At the WC level, Na6AuCuO4 [Cmmm] (remark: doubtful) shows a directional harmonic mean hole mass ⟨1/m_h*⟩⁻¹ of 6.022 m₀.
At the BLYP+D3 level, a sheet of ZnPS3 [C2/m] (1 layer) shows a directional harmonic mean hole mass ⟨1/m_h*⟩⁻¹ of 0.478 m₀.
According to RPBE+D3, CaCdZn2Br8 [P-1] (remark: doubtful) has a directional harmonic mean hole mass ⟨1/m_h*⟩⁻¹ of 2.147 m₀.
According to r²SCAN+rVV10, a nanosheet of monoclinic ScBiSb2Te6 [Cm] (2 monolayers) has a directional harmonic mean hole mass ⟨1/m_h*⟩⁻¹ of 0.858 m₀.
At the DFT (PBE) level, orthorhombic Be3ZnO4 [Amm2] shows a directional harmonic mean hole mass ⟨1/m_h*⟩⁻¹ of 1.341 m₀, a Hill-averaged shear modulus G_H of 79.76 GPa and a Young's modulus (Voigt–Reuss–Hill average) of 206.5 GPa.
At the MS2 level, monoclinic HfZrSn2S8 [Pm] shows a directional harmonic mean hole mass ⟨1/m_h*⟩⁻¹ of 0.773 m₀.
At the DFT (PBEsol) level, Cd3ZnS2Se2 [Pmm2] shows a directional harmonic mean hole mass ⟨1/m_h*⟩⁻¹ of 0.215 m₀.
According to DFT (PBEsol), rhombohedral LaYAl2O6 [R32] (remark: doubtful) has a directional harmonic mean hole mass ⟨1/m_h*⟩⁻¹ of 0.972 m₀.
At the DFT (r2SCAN) level, monoclinic MgCd2Te3 [Cm] shows a directional harmonic mean hole mass ⟨1/m_h*⟩⁻¹ of 0.298 m₀.
At the PBE+D3(BJ) level, InGaAlP3 [P3m1] shows a directional harmonic mean hole mass ⟨1/m_h*⟩⁻¹ of 0.250 m₀.
At the DFT (r2SCAN) level, tetragonal Cs2Cd2I5Br [I4/mmm] (remark: doubtful: the gap is so narrow that the bands may be inverted) shows a directional harmonic mean hole mass ⟨1/m_h*⟩⁻¹ of 0.616 m₀.
According to mBJ, trigonal CsAu3S2 [P-3m1] has a directional harmonic mean hole mass ⟨1/m_h*⟩⁻¹ of 0.751 m₀.